Simulation summary

Compound, System, Theory, Remark, Binding energy offset of the hafnium 4f7/2 photoemission peak from the substrate's own peak [eV]
"bare, unpassivated (001) surface of the monoclinic polymorph of HfO₂", "surface Hf atom (bonded to 6 O, and to Cl of the adsorbate; 1.0 Å below the adsorbate-free surface's top heavy atom) beside reacted TaCl5 (split into Cl4Ta (on Hf and O) and Cl (on Hf)), at a coverage of 0.95/nm²", PBEsol ΔSCF on r2SCAN+rVV10 geometries, "its lab check passed, but had no case like this; the surface is metastable, as it has a lower form; other products may be lower; less sure for a transition metal in a compound", 0.31